* interstitial O near the interface of orthorhombic HfO2(100) on amorphous SiO2, 5.6 Å into the orthorhombic HfO2 from interface 2, bonded to 3 Hf + 1 O at charge 0, bonded to 3 Hf at charge -2: TASK (remark: one site in one model; a metastable level in HSE06; the same calculation in HSE06 missed its lab check) transition level above valence band of orthorhombic HfO2 (0/-1) 2.05 eV, transition level above valence band of orthorhombic HfO2 (-1/-2) 1.18 eV